DFT results

r2SCAN run on Mg2FeSbO6 [R3], 121Sb Mössbauer spectrum finished: isomer shift against InSb (Sb) = 7.82 mm/s, quadrupole coupling (Sb) = -0.73 mm/s, field gradient Vzz (Sb) = 1.66 ×10²¹ V/m², field gradient's asymmetry (Sb) = 0.01
r2SCAN run on Fe4Pd15Sb [P4/mmm], 121Sb Mössbauer spectrum finished: isomer shift against InSb (Sb) = 0.62 mm/s, quadrupole coupling (Sb) = -1.28 mm/s, field gradient Vzz (Sb) = 2.92 ×10²¹ V/m², field gradient's asymmetry (Sb) = 0.00